## cubic TiCrCo4 (space group F-43m, cubic), neutral point defect Co_Ti, 24 atoms per supercell
PBE results
density of states within about 0.4 eV of the Fermi level: 1.499 states/eV per atom
spin polarisation near the Fermi level: -16.51 %
net spin moment of the cell: 34.25 μB
largest spin moment on one atom: 2.581 μB

## B2 PdCu(110) surface, 8.5 Å thick film
WC results
remark: doubtful: it includes the strain energy of another functional's geometry
surface energy: 1.7 J/m2

## AuGa2 (space group Fm-3m), (111) surface, 3.5 Å film
PBEsol results
density of states within about 0.2 eV of the Fermi level: 0.374 states/eV per atom

## orthorhombic TiMo(010) surface (space group Cmmm, orthorhombic), 16.4 Å thick film
PBE results
mean distance to the nearest neighbour: 2.679 Å
distance between the film's outermost nuclei: 13.97 Å
shortest distance between two atoms: 2.676 Å